Computed values

Crystal  Space group  System  Theory  Shortest Ar-W distance [Å]  Distance of Ar from the nearest ideal W site [Å]
cubic W  Im-3m, cubic  argon interstitial, ground-state configuration, Ar adjacent to 4 W  DFT-r2SCAN  2.19  1.77